r2SCAN+rVV10 predicts that RbPCl₆ in No. 166 has a formation energy of -1.2 eV atom⁻¹.

r²SCAN gives aragonite-type EuCO₃ a formation energy of -2.4 eV atom⁻¹.